crystal, case, theory, result
"Pt(MeCp)Me3 adsorbed on hydroxylated α-Al2O3(0001), with 15.3 bridging OH per nm²", "coverage 0.73 per nm², intact", r2SCAN+rVV10, minimum non-bonding separation of adsorbate H from surface O 2.16 Å; largest C-C bond length change upon adsorption 0.011 Å; maximum change in Pt–C bond length upon adsorption -0.011 Å
"SiMe4 adsorbed on bare α-quartz SiO2(0001), closed by siloxane bridges", "coverage 0.70 per nm², intact", r2SCAN+rVV10, minimum non-bonding separation of adsorbate H from surface O 2.60 Å